Calculated properties

According to DFT-r2SCAN, an O atom (bonded to 2 Ga and 1 Zn; 2.62 Å from the defect) at interstitial H (charge -1; as H on metal; nearest metals Zn at 1.6 Å, Ga at 2.4 Å, Ga at 2.6 Å, Zn at 3.3 Å and Zn at 3.4 Å) in a-InGaZnO4 model prepared by cooling at 270 K/ps (remark: not checked against measurements; a learned potential made the glass; usually not the lowest form at this charge; includes a lasting rearrangement of the glass; without the cell's charged background, about 0.2 eV higher per unit of positive charge; with the core hole its sign may differ) has an O 1s binding energy shift in the initial-state approximation, relative to the O mean in the pristine film of 0.28 eV and an initial-state contribution to the O 1s binding energy shift, referenced to the same atom with no defect present of 0.06 eV.
According to DFT-r2SCAN, an O atom (bonded to 3 Ga; 2.44 Å from the defect) at an O vacancy holding two H (charge +2; as one H on metal and a hydroxyl; the missing O was bonded to 3 Ga; nearest metals Ga at 2.0 Å, Ga at 2.2 Å, Ga at 2.6 Å, Ga at 3.2 Å and Ga at 3.4 Å) in amorphous In-Ga mixed oxide with a molar In-to-Ga ratio of 1:5 (remark: not checked against measurements; a learned potential made the glass; without the cell's charged background, about 0.2 eV higher per unit of positive charge; with the core hole its sign may differ) has an O 1s binding energy shift in the initial-state approximation, relative to the O mean in the pristine film of 1.02 eV and an initial-state contribution to the O 1s binding energy shift, referenced to the same atom with no defect present of 0.44 eV.
At the DFT-r2SCAN level, an O atom (bonded to 3 In and 2 Zn; to 2 In and 2 Zn without the defect; 3.94 Å from the defect) at interstitial H (charge +1; as a hydroxyl; nearest metals Zn at 2.3 Å, In at 2.5 Å, Zn at 2.7 Å, Zn at 2.7 Å and Zn at 2.8 Å) in amorphous In-Zn mixed oxide with a molar In-to-Zn ratio of 1:3 (remark: not checked against measurements; a learned potential made the glass; includes a lasting rearrangement of the glass; without the cell's charged background, about 0.2 eV higher per unit of positive charge; with the core hole its sign may differ) shows an O 1s binding energy shift in the initial-state approximation, relative to the O mean in the pristine film of -0.12 eV and an initial-state contribution to the O 1s binding energy shift, referenced to the same atom with no defect present of -0.12 eV.
According to DFT-r2SCAN, an O atom (bonded to 1 Ga and 3 Zn; 3.37 Å from the defect) at an O vacancy holding two H (charge +2; as one H on metal and a hydroxyl; the missing O was bonded to 1 In, 1 Ga and 2 Zn; nearest metals In at 1.8 Å, Zn at 2.0 Å, Zn at 2.2 Å, Ga at 2.4 Å and Zn at 3.6 Å) in amorphous In-Ga-Zn oxide (In:Ga:Zn = 2:1:1) (remark: not checked against measurements; a learned potential made the glass; without the cell's charged background, about 0.2 eV higher per unit of positive charge; with the core hole its sign may differ) has an O 1s binding energy shift in the initial-state approximation, relative to the O mean in the pristine film of 0.51 eV and an initial-state contribution to the O 1s binding energy shift, referenced to the same atom with no defect present of -0.02 eV.